Computed values

Within MACE-MPA-0 (machine-learned potential), Ga2Al3O8 in C2/m, No. 12 is found to have a lowest Γ-point phonon frequency excluding acoustic modes (imaginary reported as negative) of 147.9 cm-1.
BaZnAlGa2 in Imm2, No. 44 was studied in r2SCAN, where its calculated band gap equals 0.00 eV.